First-principles data

Crystal  Symmetry  Method  Bulk modulus B$_{0}$ [GPa]
B$_{6}$ErHoW  Pbam  r2SCAN+rVV10  223
Ca$_{7}$Cu$_{7}$F$_{32}$KY  P2  r2SCAN+U  70
Bi2SeS2  Pnma  r2SCAN+rVV10  30
Be$_{3}$CaHf$_{2}$  R-3m  DFT (r2SCAN)  58
CuGe$_{2}$Zr  P4/nmm  DFT (r2SCAN)  126
Ge$_{2}$PtSe$_{6}$  C2/m  r2SCAN+D4  37
CaSiSr  Pnma  r2SCAN+rVV10  38
B$_{2}$GeMo$_{2}$  I-4m2  DFT (r2SCAN)  211